Crystal & Functional & Result \\
\hline
cubic zinc selenide (110)/hexagonal tungsten diselenide (0001) junction & r2SCAN+rVV10 with HSE06 band edges & valence-band edge of ZnSe above that of WSe$_{2}$ -0.975 eV; conduction-band edge of ZnSe above that of WSe$_{2}$ -0.0489 eV \\
monoclinic ditellurium pentoxide (100)/hexagonal BaAgP(0001) junction & r2SCAN+rVV10 with HSE06 band edges & valence-band edge of Te$_{2}$O$_{5}$ above that of BaAgP -1.39 eV; conduction-band edge of Te$_{2}$O$_{5}$ above that of BaAgP 1.21 eV \\